Computed values

Task: estimate the DFT-PBEsol result for Rb2K2BeAsP in R3m (-3% uniaxial strain along [11-20], other dimensions held).
Answer: lowest optical phonon at the zone centre (negative if imaginary) 39.83 cm⁻¹